First-principles data

With r2SCAN on HSE06 geometries, we obtain for Tc substituting for Si in β-trisilicon tetranitride (charge 0, spin 1/2, about Cs symmetry, nucleus: N with 2 Si at 1.70 to 1.71 Å and 1 Tc at 1.90 Å, 1.9 Å from the atom with the most spin, mean of 2 alike) a quadrupolar coupling constant C_Q for nitrogen-14 of -1.45 MHz and a net spin within the atom's Voronoi cell of 0.097 electrons.

Calculations on a defect pair of Ga substituting for Al and C substituting for N in wurtzite aluminium nitride (P63mc) (charge +1, spin 1, about C1 symmetry, nucleus: N with 4 Al at 1.85 to 1.93 Å, 3.14 Å from the atom with the most spin) with r2SCAN on HSE06 geometries yield a quadrupolar coupling constant C_Q for nitrogen-14 of 0.42 MHz and a net spin within the atom's Voronoi cell of 0.060 electrons.

With r2SCAN on HSE06 geometries, we obtain for a defect pair of Si substituting for B and Si substituting for B in cubic boron nitride (charge +1, spin 1/2, about C2v symmetry, nucleus: N with 2 B at 1.52 Å and 2 Si at 1.71 Å, 1.71 Å from the atom with the most spin) a quadrupolar coupling constant C_Q for nitrogen-14 of -0.96 MHz and a net spin within the atom's Voronoi cell of 0.088 electrons.

With r2SCAN on HSE06 geometries, we obtain for a defect pair of F substituting for N and B substituting for Ga in alpha-gallium mononitride (charge +1, spin 1/2, about C1 symmetry, nucleus: N with 4 Ga at 1.94 to 1.96 Å, 1.96 Å from the atom with the most spin) (remark: this charge is never the stable one) a quadrupolar coupling constant C_Q for nitrogen-14 of 0.29 MHz and a net spin within the atom's Voronoi cell of 0.051 electrons.